CrS6F2 in C2/m by r2SCAN+rVV10 → E_f -0.71 eV/atom
Ce2YbPdPt2Sn3 in Amm2 by DFT-r2SCAN → E_f -1.05 eV/atom
Ca4PtGe3 in Pmm2 by DFT-r2SCAN → E_f -0.80 eV/atom
FeCoRhIr in Pmmm by DFT-r2SCAN → E_f -0.06 eV/atom
Mn3P2 in P-4m2 by DFT-r2SCAN → E_f -0.58 eV/atom
VCoGa5 in P4/mmm by DFT-r2SCAN → E_f -0.17 eV/atom
Ni3Si2 in Fdd2 by DFT-r2SCAN → E_f -0.43 eV/atom; vs experiment: Ni3Si2 (Cmc21): formation enthalpy -55.5 kcal/mol (298 K)
Zn2NiWO6 in P21/c by r2SCAN+U → E_f -1.76 eV/atom
La3InGa in Fmmm by DFT-r2SCAN → E_f -0.56 eV/atom
Ba4CaCu2O6(CO3) in Amm2 by r2SCAN+U (remark: Its Cu is formally divalent, but has no moment here. Opposed spins weren't tried, and may lie lower and have a far wider gap, so this state and its values may be false) → E_f -2.37 eV/atom
LaCo8P5 in Pmmn by DFT-r2SCAN → E_f -0.64 eV/atom
CrCoIr2 in Cmcm by DFT-r2SCAN → E_f -0.14 eV/atom